Simulation summary

* MnCoCuPb in F-43m: GGA-PBEsol ΔHf 0.4 eV/atom
* Al2 In1 in I4/mmm, #139, pressure: 4 GPa: GGA-PBEsol unit-cell parameter a 2.982 angstrom, lattice parameter c 12.36 angstrom, crystal density 5.102 g/cm^3, average nearest-neighbor distance 2.837 angstrom, shortest In nearest-neighbour distance 2.982 angstrom, largest In–ligand distance in the first coordination shell 3.043 angstrom
* B2 TiCo in Pm-3m, #221: GGA-PBE net spin moment 0.4 μ_B/atom
* PbCu2 in I4/mmm: GGA-PBEsol DOS near EF (about ±0.2 eV) 0.393 states/eV per atom, Fermi velocity averaged over the Fermi surface 9.733 10⁵ m/s
* Mn5 P4 V1 in Cmc21, #36: GGA-PBE ΔHf -0.5 eV/atom
* ordered Hf0.5Ti0.5CuGe in Cmcm, #63: GGA-PBEsol theoretical bandgap 0.0 eV
* Li4Au2AgAl in R-3m: rev-vdW-DF2 DOS near EF (about ±0.2 eV) 0.317 states/eV per atom
* Bi1 Ga4 Sb3 in Cm, #8, Cm ordered phase, 46% dissimilar pairs: PW91 (remark: doubtful: it includes the strain energy of another functional's geometry) relative energy vs. Pm ordering 0.037 meV/atom
* Ga1 Si1 in Fm-3m, #225: LDA+SOC DOS near EF (about ±0.2 eV) 0.405 states/eV per atom, Fermi velocity averaged over the Fermi surface 13.54 10⁵ m/s
* BaAuFeAs2 in F222: GGA-PBE net spin moment 0.0 μ_B/atom
* C3 Nb1 Si1 Ta3 in Immm, #71: LAK (remark: doubtful: it includes the strain energy of another functional's geometry) ΔHf -0.2 eV/atom
* LaGe2TaO8 in I-4m2: GGA-PBEsol electron effective mass m* 0.43 m_0
* ZrPtS4 in C2/m, +0.8% uniaxial strain along [001]: rVV10 frequency of the lowest Γ-point optical mode (negative values denote imaginary frequencies) -110.1 cm-1
* BaFeCrF7 in C2/c: PBE+U unit-cell parameter a 9.604 angstrom, length of lattice vector b 9.637 angstrom, lattice parameter c 7.547 angstrom, lattice parameter β (conventional cell) 124.8 degrees
* C2 Si5 in R3m, #160: GGA-PBEsol DOS near EF (about ±0.4 eV) 0.248 states/eV per atom
* O1 Zr3 in R32, #155, -3% [11-20] uniaxial strain: SevenNet-0 (machine-learned potential) total energy per atom referenced to zero strain 3.647 meV/atom, uniaxial normal stress (compression negative) -2.321 GPa
* La2 S6 Ti1 V1 in Fm-3m, #225: GGA-PBE DOS near EF (about ±0.2 eV) 0.427 states/eV per atom, spin polarisation near the Fermi level 24.83 %, largest atomic spin magnetic moment 1.694 Bohr magnetons
* hexagonal gallium(III) phosphide, (0001) plane strained biaxially by +1.5%, remaining dimensions unchanged: DFT-LDA hole effective mass (harmonic mean over directions) 0.237 m_0, total energy per atom referenced to zero strain 6.052 meV/atom, direction-averaged in-plane stress σip (positive for tension) 3.213 GPa; vs experiment: unstrained GaP (sphalerite, F-43m): hole mass 0.67 m_e
* Al1 Mo1 Ru2 in Fm-3m, #225: GGA-PBEsol atomic volume 14 Å³/atom
* Pd4Al3Sn in R3, on the lattice of Pd4Al3Ge: r²SCAN DOS near EF (about ±0.2 eV) 0.189 states/eV per atom
* Sb2 Se2 Te1 in R-3m, #166, under biaxial strain of -2% in the (0001) plane: PBE+D3(BJ) strain perpendicular to the (0001) plane 2.182 %
* SiO2 in P6222: RPBE theoretical bandgap 5.6 eV; vs experiment: SiO2 (amorphous, fused silica): band gap 9.0 eV (298 K)
* As1 Ba1 Fe2 P1 in I4mm, #107: GGA-PBEsol atomic volume 18 Å³/atom
* o-hafnium dioxide in Pca21, #29, under biaxial strain of +2% in the (001) plane: GGA-PBEsol electron effective mass m* 1.82 m_0